Calculated properties

PBEsol gives Mg2Ca4Te5S [C2/m, no. 12] (remark: doubtful: the cell and its end members may not have kept one structure) an enthalpy of mixing ΔH_mix from the Immm end members Ca2MgS3 and Ca2MgTe3 of 29.29 meV per atom.